Calculations on the point defect Mo_W^{×} in WMo3N4 in #164 (32-atom cell) with PBEsol yield a density of states within about 0.4 eV of the Fermi energy of 0.417 states/eV per atom.